Computed values

We ran PBEsol on Ba2Fe4P3Br3 [Amm2] (+3% uniaxial strain along [100]) and found that its DOS near EF (about ±0.4 eV) is 0.668 states/eV per atom, its degree of spin polarisation around EF is -32.21 %, its largest atomic spin magnetic moment is 2.468 μ_B, its energy difference ΔE with respect to the unstrained lattice is 3.543 meV atom⁻¹ and its stress along the uniaxial loading direction (positive for tension) is 1.795 GPa.
We ran PBE on ruthenium molybdenum silicide (RuMo3Si8) [Cmmm] (+2% uniaxial strain along [010], other dimensions held) and found that its DOS near EF (about ±0.4 eV) is 0.369 states/eV per atom.
We ran WC on L10 PdAu [P4/mmm] (remark: doubtful: the average over energy may be far from the value at the Fermi level itself, and can even change the other way) and found that its DOS near EF (about ±0.4 eV) is 0.719 states/eV per atom.
We ran optB88-vdW on Ga3B3N5P [P3m1] and found that its DOS near EF (about ±0.4 eV) is 0.121 states/eV per atom.
When trinickel boride [Pnma] (+2.4% uniaxial strain along [010]) is calculated with SCAN, the DOS near EF (about ±0.4 eV) is 0.838 states/eV per atom.
We ran PBEsol on tantalum niobium nitride (TaNb2N3) [Amm2] and found that its DOS near EF (about ±0.4 eV) is 0.201 states/eV per atom.
When Ta3Nb3C2N4 [Pm] (-0.5% biaxial strain in the (010) plane) is calculated with PBEsol, the DOS near EF (about ±0.4 eV) is 0.241 states/eV per atom.
We ran r2SCAN on tungsten niobium chromium nitride (W2NbCrN4) [P3m1] (+2% biaxial strain in the (0001) plane, other dimensions held) and found that its DOS near EF (about ±0.4 eV) is 0.504 states/eV per atom and its mean in-plane normal stress in the tension-positive convention is 15.29 GPa.
When ordered Ta0.5Nb0.5Al2 [P2] (on the lattice of TaNbSi4) is calculated with SCAN, the DOS near EF (about ±0.4 eV) is 0.667 states/eV per atom.
We ran LDA on Cu6SbAsSe8 [Amm2] and found that its DOS near EF (about ±0.4 eV) is 0.388 states/eV per atom.
We ran rev-vdW-DF2 on CrVAs2Cl2 [P-6m2] (-0.5% uniaxial strain along [11-20]) (remark: doubtful) and found that its DOS near EF (about ±0.4 eV) is 0.624 states/eV per atom, its energy difference ΔE with respect to the unstrained lattice is -0.395 meV atom⁻¹ and its stress along the uniaxial loading direction (positive for tension) is -0.175 GPa.
We ran optB88-vdW on InGe2TaTe8 [Cm] (+1.5% uniaxial strain along [010], other dimensions held) and found that its DOS near EF (about ±0.4 eV) is 0.329 states/eV per atom.